[PBEsol] CoAl3 (space group P4/mmm, #123): bulk modulus = 113 GPa
[PBE+D3] Cu2O (space group Pn-3m), +1% biaxial strain in the (001) plane, other dimensions held: hole mass (harmonic mean over directions) = 0.358 m_e [observed: unstrained Cu2O (Pn-3m): hole mass 0.56 m_e]
[PBEsol] GaAl2As3 (space group I-4m2) (remark: without LO-TO splitting): highest zone-center phonon = 383 cm-1
[r2SCAN] NaLi2Sb (space group Fm-3m, #225): hole mass (harmonic mean over directions) = 0.275 m_e